DFT results

HSE run on orthorhombic Hf0.5Zr0.5O2(100) on amorphous SiO2, Zr atom (bonded to 6 O at 2.07 to 2.28 Å; 2.2 Å from the defect's centre; 4.0 Å into the orthorhombic Hf0.5Zr0.5O2 from the interface) at an O vacancy (charge +1; spin moment 1 μB; 4.5 Å into the orthorhombic Hf0.5Zr0.5O2 from the interface) in a stack (remark: one small model of the interface; the alloy is an ordered stand-in) finished: ground-state Zr partial charge from intrinsic atomic orbitals = 1.42 e